First-principles data

| crystal | method | remark | W-L bond length in the reactant (L = leaving ligand, bound through Cl) [angstrom] | total Mayer-Wiberg bond order to the leaving ligand | relaxed bond force constant k$_{relaxed}$ for the bond that dissociates [N/m] | net Bader charge on the leaving group in the reactant [e] | vertical bond dissociation energy, electronic energy only [kJ/mol] |
|---|---|---|---|---|---|---|---|
| the gas-phase reaction WO2Cl2 → WO2Cl + Cl | PBE0-D3(BJ) | - | 2.246 | 0.90 | 306 | -0.51 | 469 |
| gas-phase reaction WCl(NMe2)5 → W(NMe2)5 + Cl | PBE0-D3(BJ) | - | 2.477 | 0.52 | 104 | -0.68 | 451 |
| gas-phase reaction WCl2 → WCl + Cl | PBE0-D3(BJ) | a ground state's spin is unsure | 2.257 | 0.96 | 264 | -0.58 | 436 |
| the gas-phase reaction WF5Cl → WF5 + Cl | PBE0-D3(BJ) | - | 2.257 | 1.01 | 290 | -0.45 | 436 |